First-principles data

Mg2ScZn(110) surface (P4mm, no. 99), 4.4 Å thick film; DFT-LDA; work function: 3.6 eV